{"compound": "Cs2KCrBr6", "space_group": "Fm-3m", "system": "(110) surface, 11.8 Å film", "method": "r2SCAN+rVV10", "electron affinity (EA) [eV]": 4.3}
{"compound": "zirconium(IV) sulfide(001)", "space_group": "No. 227", "system": "5.1 Å thick film", "method": "HISS", "electron affinity (EA) [eV]": 4.3}
{"compound": "CaAuAs", "space_group": "P63mc", "system": "(11-20) surface, 4.4 Å film", "method": "HISS", "electron affinity (EA) [eV]": 3.3}
{"compound": "BiPtSb(001)", "space_group": "No. 198", "system": "6.6 Å thick film", "method": "DFT (PBEsol)", "electron affinity (EA) [eV]": 4.4}
{"compound": "pyrite-type iron ditelluride(001)", "space_group": "No. 205", "system": "9.3 Å thick film", "method": "HISS", "remark": "doubtful: this k-mesh is coarse for a metal", "electron affinity (EA) [eV]": 4.1}
{"compound": "ZnSnSSe", "space_group": "No. 160", "system": "nanosheet, 3 layers thick", "method": "rSCAN", "remark": "doubtful", "electron affinity (EA) [eV]": 4.0}
{"compound": "PbBrI(010)", "space_group": "No. 62", "system": "11.2 Å thick film", "method": "DFT (PBEsol)", "electron affinity (EA) [eV]": 4.0}
{"compound": "BiAsSe₃", "space_group": "No. 160", "system": "nanosheet, 3 layers thick", "method": "r2SCAN+rVV10", "electron affinity (EA) [eV]": 5.1}